First-principles data

Ga5AlAs6 (gallium aluminum arsenide) (space group C222), (001) in-plane biaxial strain of +2% | GFN1-xTB (tight binding) | E_strained − E_unstrained: 4.475 meV/atom | mean biaxial stress (tension positive): 1.492 GPa